Simulation summary

Q: What does r2SCAN+SOC give for the (110) W5Mo3 surface (space group P4/mmm, #123) (thickness t = 11.1 Å) (remark: doubtful: it includes the strain energy of another functional's geometry)?
A: The surface formation energy is 3.37 J/m².